{"compound": "hydroxylated monoclinic HfO2(001), with 7.6 bridging OH per nm², then modified (OH replaced by F: 5.7 per nm²)", "system": "recoil ejection of Hf from the surface, kick along the outward normal to the Hf atom, which has 4 Hf-O and 2 Hf-F bonds to the surface and lies 1.16 Å below the highest atom, 1.06 nm² cell at 0 K, one trajectory after a recoil of 21.52 eV, the departing fragment being the kicked atoms with any ligands that hung on them, less any that have broken away", "method": "r2SCAN molecular dynamics", "remark": "may be off, as the trajectory didn't conserve energy well", "retarding force on the leaving fragment at 110.8 fs [eV/Å]": -0.44, "retarding force on the leaving fragment at 136.04 fs [eV/Å]": 1.76, "retarding force on the leaving fragment at 166 fs [eV/Å]": -7.09, "retarding force on the leaving fragment at 191.5 fs [eV/Å]": 3.07, "retarding force on the leaving fragment at 221.5 fs [eV/Å]": -1.96, "retarding force on the leaving fragment at 253 fs [eV/Å]": -1.77}